Ti3Cu2 (space group I4/mmm) | HISS | calculated energy band gap 0.00 eV
Pt3TiTeSe7 (space group Cm), sheet, 2 layers | optB88-vdW (remark: doubtful) | electron affinity 5.32 eV
monoclinic Ni₂Ge₃O₈ (space group #12), (100) facet, film thickness 9.4 Å | PBEsol | electron affinity 4.86 eV
NaLa2C3O9F (space group P-6m2), P substituting for O (3-fold site), 1 in 27 | LDA | net magnetic moment of the simulation cell (spin only) 1 μB | maximum spin magnetic moment on a single atom 0.848 μB
trigonal Nb₄Mo₃Ru₂ (space group #164) | PET-OMat-S (machine-learned potential) | C44 102.2 GPa | Hill-averaged Poisson ratio 0.327 | aggregate compressional wave velocity VP 5.951 km/s | transverse sound velocity vt of the polycrystalline aggregate 3.017 km/s | Debye temperature from elastic constants 396.1 K
rhombohedral Sr₂CuGa (space group #160), sodium-on-strontium substitution (site 1 of 2), site fraction 1/14 | PET-MAD-S 1.6 (machine-learned potential) | ΔE_sub 0.74 eV
tetragonal HfTi₂V₂N₅ (space group #139), tungsten-on-hafnium substitution, site fraction 1/5 | r²SCAN (remark: doubtful: the cells may differ in a second way, such as a distortion that only some of them made, so their differences needn't come from the stated change) | length of lattice vector a 3.011 angstrom | c-axis lattice parameter 21.26 angstrom | doped-site bond distance d_avg, averaged over the 6 nearest neighbours 2.127 angstrom | relative change in volume per atom -0.591 %
tetragonal ZrGaAl₂ (space group #139) | mBEEF | mean density of states in a window of roughly ±0.4 eV centred on EF 0.330 states/eV per atom
monoclinic Mg₃Pt₇ (space group #12), (100) facet, film thickness 6.9 Å | TASK | calculated energy band gap 0.00 eV
tetragonal IrRhGe₄ (space group #141), (110) facet, film thickness 4.2 Å | PBEsol | surface energy σ 1.12 J/m²
CaAl2Si2-type BaMg₂As₂, (11-20) facet, film thickness 8.9 Å | HSE06 | calculated direct band gap 1.902 eV
trigonal WNiP (space group #157) | r²SCAN | mean density of states in a window of roughly ±0.4 eV centred on EF 0.557 states/eV per atom
tetragonal YPd₅Sn (space group #123) | PET-OMAD-S (machine-learned potential) | E_form -0.69 eV atom⁻¹
hexagonal La₂PdNiSb₂ (space group #187), (11-20) facet, film thickness 4.5 Å | vdW-DF2 | electron affinity 4.00 eV
tetragonal AlB₄N₅ (space group #82), neutral nitrogen vacancy (3-fold site), supercell of 30 atoms | MN15-L | net magnetic moment of the simulation cell (spin only) 1 μB | maximum spin magnetic moment on a single atom 0.219 μB
cubic Ba₂FeTaO₆ (barium iron tantalate) (space group #225), neutral tantalum vacancy, supercell of 40 atoms | r²SCAN (remark: not the ground state) | calculated largest eigenvalue gap in the neighborhood of the Fermi level 0.485 eV | calculated energy gap between occupied and unoccupied states 0.000 eV
AgCNTe (space group Pnnm) | r²SCAN | orientationally averaged effective hole mass (harmonic average) 0.477 m_e
HfZr2Ga2 (space group P4/mbm), (100) surface, 10.8 Å film | r²SCAN+SOC | WF 3.75 eV
SrRhZnIn (space group R3m), Au substituting for Rh, 1 in 8 | HSE06 | ΔE_sub -0.01 eV
trigonal TaSn₂Pt₂Se₁₀ (space group #164), neutral tantalum-on-tin antisite, supercell of 45 atoms | HSE06+D3(BJ) | mean density of states in a window of roughly ±0.4 eV centred on EF 0.177 states/eV per atom
YRhIn (space group P-62m), (10-10) surface, 6.4 Å film | LDA (remark: doubtful: it includes the strain energy of another functional's geometry) | surface energy σ 1.59 J/m²
rhombohedral La₂FePdO₆ (space group #148), (11-20) facet, film thickness 5.6 Å | PBEsol (remark: not the ground state) | maximum spin magnetic moment on a single atom 2.761 μB
triclinic HgZnC₄N₄Se₄ (space group #1), neutral nitrogen vacancy, supercell of 28 atoms | MGGAC | net magnetic moment of the simulation cell (spin only) 0.994 μB | maximum spin magnetic moment on a single atom 0.405 μB
tetragonal PbSe₂ (lead diselenide) (space group #140), phosphorus-on-selenium substitution, site fraction 1/16 | r²SCAN (remark: doubtful) | ΔE_sub 1.03 eV
MnFe2Co4Pd2 (space group P3m1) | HSE06 (remark: doubtful: it includes the strain energy of another functional's geometry) | E_form 0.01 eV atom⁻¹
trigonal SnGe₅ (space group #164), neutral germanium vacancy (site 5 of 5), supercell of 36 atoms | LDA | mean density of states in a window of roughly ±0.4 eV centred on EF 0.207 states/eV per atom
ZrCo2As2 (space group P4/nmm), (100) surface, 5.9 Å film | PBEsol | mean distance to the closest neighbouring atom 2.366 angstrom | distance between the top and bottom atomic planes of the slab 4.822 angstrom | minimum nearest-neighbour distance 2.197 angstrom
gamma-lithium iron(III) oxide | r²SCAN | volume per atom 8.9 Å³ per atom
monoclinic Ga₄B₃As₇ (space group #8), neutral gallium vacancy (site 1 of 4), 42-atom supercell, elemental reference states | SevenNet-0 (machine-learned potential) | ΔEf 0.61 eV
trigonal AgAlS₂ (silver aluminium sulfide) (space group #156), niobium-on-silver substitution, site fraction 1/9 | r²SCAN | length of lattice vector a 3.514 angstrom | c-axis lattice parameter 6.910 angstrom | doped-site bond distance d_avg, averaged over the 4 nearest neighbours 2.593 angstrom | relative change in volume per atom 0.655 %
tetragonal MnCo₃Al₄ (space group #123), neutral cobalt vacancy (site 2 of 2), supercell of 32 atoms | PBEsol | mean density of states in a window of roughly ±0.4 eV centred on EF 0.515 states/eV per atom | spin polarization near the Fermi level -13.53 % | net magnetic moment of the simulation cell (spin only) 8.229 μB | maximum spin magnetic moment on a single atom 2.063 μB
tetragonal CdSnWO₆ (space group #102) | PBEsol | E_form -1.77 eV atom⁻¹